Calculated properties

| compound | space group | system | functional | work function Φ [eV] |
|---|---|---|---|---|
| Ir4Pt5 | I4/mmm | (100)-oriented surface, 12.4 Å slab | PBEsol | 5.2 |